DFT results

Compound; Case; Theory; Remark; Bond dissociation energy (BDE) at 0 K [eV]
unimolecular gas-phase decomposition of SnCl3(NiPr2) to SnCl3 + NiPr2; -; PBE0-D3(BJ)//ωB97X-D3(BJ); not checked against measurements; 2.37
gas-phase dissociation HfBr(NMe2)2 → HfBr(NMe2) + NMe2; -; r2SCAN-D4//ωB97X-D3(BJ); "not checked against measurements; the spin-orbit correction may lower a closed shell slightly too much"; 3.97
gas-phase dissociation PCl2(NEt2) → PCl(NEt2) + Cl; -; r2SCAN-D4//ωB97X-D3(BJ); not checked against measurements; 3.44
gas-phase dissociation GaCl2(Me-amd) → GaCl2 + Me-amd; Me-amd: N,N'-dimethylacetamidinato; PBE0-D3(BJ)//ωB97X-D3(BJ); not checked against measurements; 4.00
unimolecular gas-phase decomposition of GaCl(OH) to GaCl + OH; -; CCSD(T)//ωB97X-D3(BJ); not checked against measurements; 2.06
gas-phase dissociation SiH2(NCMe) → SiH2 + MeCN; NCMe: acetonitrile; CCSD(T)//ωB97X-D3(BJ); not checked against measurements; 0.82
the gas-phase dissociation ZrF2(NMe2) → ZrF(NMe2) + F; -; B2GP-PLYP-D3(BJ)//ωB97X-D3(BJ); "not checked against measurements; a ground state's spin is unsure"; 7.05
symmetric cleavage of the isolated [GaBr3]2 dimer into two neutral GaBr3 units; -; PBE0-D3(BJ)//ωB97X-D3(BJ); not checked against measurements; 0.96